## ScNiRhAu in Pmmm, #47
r²SCAN results
C44: 94.7 GPa
C55: 108 GPa
C66: 95.2 GPa

## BaHf4S8 in R-3m
r2SCAN+rVV10 results
density of states at the Fermi energy including spin-orbit interaction: 0.32 per eV per atom